Computed values

## sapphire (Al₂O₃), Cu–Ga defect pair (Cuᵢ–Ga_{Al}), charge +2, spin 1/2, about C1 symmetry, nucleus: Cu with 6 O at 1.90 to 2.04 Å and 2 Al at 2.24 to 2.25 Å, part of the defect and with the most spin
HSE results
remark: transition-metal guests' couplings missed their lab check; much of the isotropic part may be the PAW potential's error; the orbital term is left out, and may be large
isotropic ⁶³Cu hyperfine coupling a: -236 MHz